Simulation summary

Formula; Case; Functional; Remark; Result
gaseous Ru(CO)2(CNMe); name: dicarbonyl(methyl isocyanide)ruthenium; binary-encounter-Bethe (BEB) theory on Hartree-Fock orbitals with an ωB97M-V threshold; "not checked against measurements; Hartree-Fock's electronic state may differ from DFT's"; "electron-impact total ionization cross section (TICS) at 50 eV 16.6 Å²; electron-impact total ionization cross section (TICS) at 70 eV 17.9 Å²; electron-impact total ionization cross section (TICS) at 100 eV 17.8 Å²; electron-impact total ionization cross section (TICS) at 200 eV 14.7 Å²; electron-impact total ionization cross section (TICS) at 500 eV 8.93 Å²; electron-impact total ionization cross section (TICS) at 1000 eV 5.49 Å²"
clean iridium (111) surface; "reaction F* + BF2* → BF3 (ligand's removal by a reducing agent's fragment; following BF3 → BF2* + F*; the grafted B is bonded to one Ir of the surface), surface cell area 1.02 nm²"; RPBE//r²SCAN+rVV10; not checked against measurements; "energy change of reaction, final state = separated products -1.35 eV; ΔEr to the adsorbed product state, prior to desorption -1.15 eV; desorption energy of the gaseous product -0.21 eV"
the gas-phase dissociative electron attachment e⁻ + Rh(MeCp)(cod) → Rh(cod) + MeCp⁻; cod: 1,5-cyclooctadiene; PBE0-D3(BJ)//ωB97X-D3(BJ); not checked against measurements; thermodynamic threshold (T = 0 K) 2.29 eV
the midpoint of the slip by 1/6[11-2] on (111) in a random fcc Al0.917Li0.083 alloy; without segregation; r²SCAN; not checked against measurements; γ_GSF 189 mJ/m²
GaN; bromine at the nitrogen position, q = +2, defect density 1×10²⁰ cm⁻³, without phonon-carrier scattering; PBEsol (partly with r²SCAN force constants) + T-matrix and Boltzmann transport; the same calculation in r2SCAN missed its lab check on dopants that give free carriers; "average mass-only phonon-defect scattering rate at 1 THz 0.045 ns⁻¹; average mass-only phonon-defect scattering rate at 1.5 THz 0.24 ns⁻¹; average mass-only phonon-defect scattering rate at 2 THz 0.87 ns⁻¹; average mass-only phonon-defect scattering rate at 3 THz 6.7 ns⁻¹; average mass-only phonon-defect scattering rate at 4 THz 32 ns⁻¹; average mass-only phonon-defect scattering rate at 6 THz 12 ns⁻¹"
Si; pair made of substitutional arsenic and the silicon self-interstitial, defect charge +1, near-Cs geometry, strictly C1; PBEsol at r²SCAN's lattice; "the structure may be metastable in r2SCAN; further local modes may be missing"; d(Si–Si) (shortest at the defect, 64-site supercell, one k-point) 2.319 Å
CH3COOH + Mo(O)2(OH)(OMo(O)2(OH)) → Mo(O)2(OH)(OC(O)(CH3)) + Mo(O)2(OH)2 (aqueous phase); in pure water, 1 M undissociated molecules, continuum solvation only; r²SCAN-D4/SMD//B3LYP-D4; checked against only a few measurements; ΔrG(25 °C) 30.5 kJ/mol
a-In–Ga–Zn–O with cation ratio In:Ga:Zn = 4:2:3; "Zn atom (bonded to 4 O; 3.58 Å from the defect) at an O vacancy (charge 0; the missing O was bonded to 2 In and 2 Zn; nearest metals In at 2.1 Å, Zn at 2.1 Å, Zn at 2.6 Å, In at 3.2 Å and In at 3.5 Å)"; HSE06 on r²SCAN geometries; "such values missed their lab check; a learned potential made the glass; it may ionize in a larger cell; includes a lasting rearrangement of the glass"; ⁶⁷Zn quadrupolar coupling constant C_Q -15.2 MHz